Calculated properties

Zr6FePt2 [Amm2] was studied in DFT-r2SCAN, where its C44 equals 30.8 GPa, its C55 equals 31.2 GPa and its C66 equals 36.0 GPa.

Within DFT-r2SCAN, tetragonal Ta$_{2}$NbRh [P4$_{2}$/mmc, #131] is found to have a C11 of 455 GPa, a C12 of 112 GPa, a C13 of 122 GPa, a C33 of 448 GPa, a C44 of 83.7 GPa and a C66 of 80.5 GPa.